Simulation summary

According to HSE12, monoclinic TaCrMo4C4 (P2/m, #10) has a mean atomic volume of 11 Å³ per atom.

According to SevenNet-0 (machine-learned potential), tetragonal SrCo2Ga2 (I4/mmm, #139) has a mean atomic volume of 18 Å³ per atom.

At the DFT (r2SCAN) level, trigonal BaCa2ScTi2O9 (P-3m1, #164) shows a mean atomic volume of 12 Å³ per atom.

According to DFT-PBEsol, Ir2CuZn3 (P2/m) (remark: doubtful: it relaxed to a cell whose proportions differ from the given one's by over 8%) has a mean atomic volume of 13 Å³ per atom.

At the DFT (r2SCAN) level, Ti5AlSb2 (I4/mcm) shows a mean atomic volume of 18 Å³ per atom.

At the PET-OMat-S (machine-learned potential) level, tetragonal SrInAlS4 (P4/nbm, #125) shows a mean atomic volume of 26 Å³ per atom.

At the PET-OMat-S (machine-learned potential) level, monoclinic La3Co2Ni4 (C2/m, #12) shows a mean atomic volume of 19 Å³ per atom.

According to SevenNet-l3i5 (machine-learned potential), Ni6Cu4AlGa (C2/m) has a mean atomic volume of 11 Å³ per atom.

At the DFT (r2SCAN) level, cubic Po4S5O3 (P-43m, #215) shows a mean atomic volume of 20 Å³ per atom.

At the DFT (r2SCAN) level, matlockite-type gadolinium oxychloride shows a mean atomic volume of 17 Å³ per atom.

According to PET-OMat-S (machine-learned potential), orthorhombic Cu2ZnAlTe4 (Fmm2, #42) has a mean atomic volume of 28 Å³ per atom.

At the DFT-PBEsol level, monoclinic Sr3Au2SnPb3 (Cm, #8) shows a mean atomic volume of 29 Å³ per atom.

At the MACE-MPA-0 (machine-learned potential) level, monoclinic FeAg4Pd2Cu2 (Cm, #8) shows a mean atomic volume of 16 Å³ per atom.

At the r2SCAN+SOC level, rhombohedral Au3CuSn3 (R-3, #148) shows a mean atomic volume of 22 Å³ per atom.

At the DFT (r2SCAN) level, orthorhombic ordered Hf0.5Zr0.5IrSn (Pmn2_1, #31) shows a mean atomic volume of 19 Å³ per atom.

At the DFT (r2SCAN) level, tetragonal Mo10B4AsP (I422, #97) shows a mean atomic volume of 13 Å³ per atom.

According to MS-PBEl, cubic IrIn2 (Fm-3m, #225) has a mean atomic volume of 21 Å³ per atom.

According to DFT (r2SCAN), hexagonal Mg6Y6PdPtAg2Al2 (P-6, #174) has a mean atomic volume of 23 Å³ per atom.

At the r2SCAN+rVV10 level, hexagonal Sc3Hf3MnSe2 (P-62m, #189) shows a mean atomic volume of 19 Å³ per atom.

According to DFT (r2SCAN), monoclinic Nb2WSi4Ge2 (C2, #5) has a mean atomic volume of 15 Å³ per atom.

According to DFT (r2SCAN), ZnSnO3 (Pnma) has a mean atomic volume of 11 Å³ per atom.

At the DFT (LDA) level, orthorhombic YLuS3 (Cmcm, #63) shows a mean atomic volume of 21 Å³ per atom.

According to DFT (LDA), monoclinic MgCd2STeSe (C2/c, #15) has a mean atomic volume of 22 Å³ per atom.

According to DFT-PBEsol, ZrTi5Co4Si6 (Amm2) has a mean atomic volume of 14 Å³ per atom.

At the EAM (force field) level, monoclinic FeCoPt5Ni3 (Cm, #8) shows a mean atomic volume of 13 Å³ per atom.

According to SevenNet-l3i5 (machine-learned potential), orthorhombic SrCdH4F8 (F222, #22) has a mean atomic volume of 12 Å³ per atom.

At the hybrid DFT (HSE06) level, orthorhombic Zr2TiSnO8 (Pmma, #51) shows a mean atomic volume of 12 Å³ per atom.

According to DFT-PBEsol, trigonal Pt3SeTe5 (P31m, #157) has a mean atomic volume of 24 Å³ per atom.

At the DFT (r2SCAN) level, monoclinic Ba3CuIn (C2/m, #12) shows a mean atomic volume of 43 Å³ per atom.

According to rVV10, As2PTe3 (Cm) has a mean atomic volume of 28 Å³ per atom.

At the DFT-PBEsol level, YNiZn3 (P21/m) shows a mean atomic volume of 16 Å³ per atom.

At the rVV10 level, rhombohedral HfSn2S3Se3 (R3, #146) shows a mean atomic volume of 25 Å³ per atom.